tetragonal BaAuSn$_{2}$Ge [I4mm] was studied in SevenNet-l3i5 (machine-learned potential), where its C$_{44}$ equals 9.83 GPa, its largest normal-mode wavenumber at the simulation cell's Brillouin-zone center equals 150.5 cm^-1, its formation energy referenced to the I4mm phases of BaAuSn$_{3}$ and BaAuGe$_{3}$ equals 5.205 meV atom⁻¹, its Poisson's ratio (Voigt–Reuss–Hill average) equals 0.420, its polycrystalline longitudinal sound velocity equals 2.792 km s⁻¹ and its polycrystalline transverse sound velocity equals 1.035 km s⁻¹.